compound  symmetry  functional  result
Al1 Ba2 Mg16  R3m  r2SCAN  shear modulus 25.3 GPa; Young's modulus 60.6 GPa; Poisson ratio 0.20; density 2.31 g/cm³; hydrostatic bulk modulus 33.4 GPa; universal anisotropy index 0.07
Br2 F1 In1 Mn1  P4/mmm  r²SCAN+U+rVV10  mean electron mass 0.24 electron masses
Mg1 O10 V4  P1̄  r²SCAN+U  hole mass (at 34° from the normal to the ac plane) 1.7 m_e; hole mass (at 7° from c) 3.7 m_e
Au4 Cu1 Ga2 Y1  R3̄m  r2SCAN  bulk modulus 110 GPa